Calculated properties

Pd2Ta3 (#139), gold-for-palladium substitution, 5.56% Au by r²SCAN+SOC => D(E) averaged from about 0.4 eV below to about 0.4 eV above EF 0.686 states/eV per atom
Pt4Ni3Al2 (C2/m), Au substituting for Pt (next to 4 Al, 4 Ni and 4 Pt), 1 in 16 by hybrid DFT (HSE06) => D(E) averaged from about 0.4 eV below to about 0.4 eV above EF 0.549 states/eV per atom